r2SCAN+rVV10 gives a shorted capacitor of tetragonal (P4mm) BaTiO3 (001) between Rh(001) electrodes (16 cation planes thick, ending in TiO2 below and BaO above, fcc Rh strained to fit the film, abrupt single-domain model, polarized toward the top interface, at the interface that the polarization points toward) (remark: not checked against measurements) an areal density of Ba(film)–Rh(electrode) contacts of 31.8 per nm², a d_min(Ba_film–Rh_electrode) of 3.15 Å and a mean interfacial bond length between film Ba and electrode Rh of 3.96 Å.